First-principles data

Crystal; Space group; System; Functional; Result
Ag₂SnTe₃; Imm2, #44; -; LDA; average DOS within approximately ±0.2 eV of the Fermi level 0.158 states/eV per atom
ordered TaAs₀.₅P₀.₅ (010); Imm2, #44; 5.1 Å film; PBE; average DOS within approximately ±0.2 eV of the Fermi level 0.808 states/eV per atom
ZrPt₂Se₃Te₃; Cm, #8; -; r2SCAN+D3(BJ); average DOS within approximately ±0.2 eV of the Fermi level 0.165 states/eV per atom
In₂GaAs₂Sb; P3m1, #156; -; PBEsol; average DOS within approximately ±0.2 eV of the Fermi level 0.070 states/eV per atom
L12 ScPd₃ (111); Pm-3m, #221; 4.6 Å film; PBEsol; average DOS within approximately ±0.2 eV of the Fermi level 0.612 states/eV per atom
PdPt; -; (101) film, about 11 Å thick ({111} on the underlying cubic axes); RPBE; average DOS within approximately ±0.2 eV of the Fermi level 1.963 states/eV per atom
Cu; Fm-3m, #225; -; LDA; "average DOS within approximately ±0.2 eV of the Fermi level 0.284 states/eV per atom; mean carrier speed at the Fermi energy 11.76 10⁵ m/s"
HfRu; -; (110) film, about 9 Å thick, with Ti for the outermost Hf; PBE; average DOS within approximately ±0.2 eV of the Fermi level 0.759 states/eV per atom
C54 TiSi2; Fddd; (001) surface, 8.6 Å film; PBEsol; average DOS within approximately ±0.2 eV of the Fermi level 0.770 states/eV per atom
MnCoPtNi; -; (110) film, about 8 Å thick (on the ordered crystal's own axes), with Fe for the outermost Mn; AM05; "average DOS within approximately ±0.2 eV of the Fermi level 1.062 states/eV per atom; spin polarization ratio near the Fermi energy -44.34 %; largest local spin magnetic moment μ_spin 3.053 μ_B"
Fe₂CoNi (110); Pmmm, #47; 4.1 Å film; PBE; "average DOS within approximately ±0.2 eV of the Fermi level 1.049 states/eV per atom; spin polarization ratio near the Fermi energy -63.32 %; largest local spin magnetic moment μ_spin 2.884 μ_B"
VTaTe4; P2/m; sheet, 1 layer; PBE; "average DOS within approximately ±0.2 eV of the Fermi level 0.476 states/eV per atom; spin polarization ratio near the Fermi energy 14.32 %; largest local spin magnetic moment μ_spin 1.913 μ_B"